Calculated properties

| Crystal | Case | Functional | Remark | Hf-177 isotropic HFCC [MHz] | ¹⁷⁷Hf anisotropic hyperfine parameter b (A∥ = a + 2b) [MHz] |
|---|---|---|---|---|---|
| m-HfO2 | H_i-W_Hf pair, charge 0, spin 1/2, about C1 symmetry, nucleus: Hf with 7 O at 2.04 to 2.26 Å, 3.34 Å from the atom with the most spin | HSE | hardly checked against measurements for such a metal; the isotropic part lacks core polarization | 9.27 | -0.29 |